DFT results

r2SCAN run on Ca3Ag4Ga2 [#12] finished: elastic constant (C44) = 18.2 GPa, elastic constant (C55) = 23.0 GPa, elastic constant (C66) = 18.3 GPa, elastic constant (C15) = -7.6 GPa, elastic constant (C25) = -10.9 GPa, elastic constant (C35) = -11.0 GPa
r2SCAN+rVV10 run on C11H11Br2N2Sb [#11] finished: electron density of states mass = 3.9 m_e, effective density of conduction states at 300 K = 1.9e+20 per cm³, distance to the next conduction band = 0.07 eV, hole mass = 8.0 m_e, hole density of states mass = 5.7 m_e, effective density of valence states at 300 K = 3.4e+20 per cm³
r2SCAN+rVV10 run on K3HPo [#221] finished: mean Bader basin volume (K) = 23.2 Å³, mean Bader basin volume (H) = 16.6 Å³, mean Bader basin volume (Po) = 69.2 Å³
r2SCAN run on UFeAs [C2/m] finished: states at Fermi level with spin-orbit coupling = 0.21 per eV per atom